Simulation summary

When PdNiGe (#129) is calculated with TM, the average DOS within approximately ±0.4 eV of the Fermi level is 0.222 states/eV per atom. When a Mo atom occupying a Ta lattice site (MoTa) in TaIr2Cu (#123) (1 out of 8) is calculated with optPBE-vdW, the average DOS within approximately ±0.4 eV of the Fermi level is 0.432 states/eV per atom.